DFT results

Ba₃La₂Y₂O₉ (#146) by hybrid DFT (HSE06) -> mixing energy relative to Ba₃Y₄O₉ and Ba₃La₄O₉ in the R3 structure -5.909 meV/atom